Computed values

## CaCoMnGe2 (space group I-4m2)
GAM results
remark: doubtful: it includes the strain energy of another functional's geometry
formation energy: 0.00 eV/atom

## CuInTe2 (space group I-42d)
PBEsol results
formation energy: -0.21 eV/atom
measured: formation enthalpy -107.1 kJ/mol

## ZrCo2Ni4 (space group I4/mmm)
AM05 results
remark: doubtful: it includes the strain energy of another functional's geometry
formation energy: -0.22 eV/atom

## Sc6As2SeS3 (space group C2)
r2SCAN results
formation energy: -1.94 eV/atom

## Zr3Ti3CoSeS (space group P-6)
LDA results
formation energy: -0.94 eV/atom

## TlHgInCl6 (space group P312)
r2SCAN results
formation energy: -1.13 eV/atom

## RbFeO6I (space group P312)
r2SCAN results
formation energy: -1.05 eV/atom

## Ni2PdCd4 (space group I4/mmm)
PET-OMat-S (machine-learned potential) results
formation energy: -0.08 eV/atom